## orthorhombic La3Pd (space group Cmcm, No. 63), neutral La self-interstitial (La_i), 24-atom cell, Pd-rich
MACE-MPA-0 (machine-learned potential) results
defect formation energy: 2.5 eV

## Pd3ZnO6 (space group Cmmm), neutral Zn interstitial, 40-atom cell, from the pure elements
DFT-HSE06 results
remark: doubtful: it includes the strain energy of another functional's geometry
defect formation energy: 1.6 eV

## trigonal Hf3S4Te2 (space group P3m1, No. 156), neutral Hf monovacancy (V_Hf) (site 3 of 3), 36-atom cell, from the pure elements
PET-OMAD-S (machine-learned potential) results
remark: doubtful: it includes the strain energy of another functional's geometry
defect formation energy: 4.6 eV

## orthorhombic V3Rh5 (space group Amm2, No. 38), neutral vanadium monovacancy (v_V) (site 2 of 3), 32-atom cell, Rh-rich
r²SCAN+D3(BJ)-ATM results
remark: doubtful: the cells may be in different spin or electronic states, so their differences needn't come from the stated change
defect formation energy: 0.8 eV

## triclinic Cs2H2SSe (space group P1, No. 1), neutral H monovacancy (V_H) (next to 1 S), 36-atom cell, from the pure elements
WC results
remark: doubtful: it includes the strain energy of another functional's geometry
defect formation energy: 1.4 eV

## tetragonal ordered LaRh2Ge1.5Si0.5 (space group P-4m2, No. 115), neutral Ge-on-Rh antisite defect (Ge_Rh) (site 1 of 3), 40-atom cell, from the pure elements
DFT-PBEsol results
defect formation energy: 1.3 eV

## rhombohedral Rh3Al4 (space group R-3m, No. 166), neutral H interstitial (H_i), 28-atom cell, Rh-rich
DFT-PBEsol results
defect formation energy: 0.0 eV

## CsCrTe2 (space group R-3m), neutral Te-on-Cr antisite, 28-atom cell, from the pure elements
PET-OMat-S (machine-learned potential) results
defect formation energy: 1.1 eV

## rhombohedral Sc8N5 (space group R-3m, No. 166), neutral Sc self-interstitial (Sc_i), 52-atom cell, Sc-rich
DFT-PBEsol results
defect formation energy: 4.7 eV

## tetragonal Ca2ScPt4Al3 (space group P-4m2, No. 115), neutral Al monovacancy (V_Al) (8-fold site), 30-atom cell, from the pure elements
DFT-r2SCAN results
defect formation energy: 2.2 eV

## YBiO2I2 (space group P4mm), neutral I-on-Bi antisite, 24-atom cell, from the pure elements
r²SCAN+D3(BJ) results
defect formation energy: 3.9 eV

## rhombohedral CdZn6Te7 (space group R3m, No. 160), neutral Te monovacancy (V_Te) (site 4 of 7), 42-atom cell, from the pure elements
DFT-PBEsol results
defect formation energy: 3.0 eV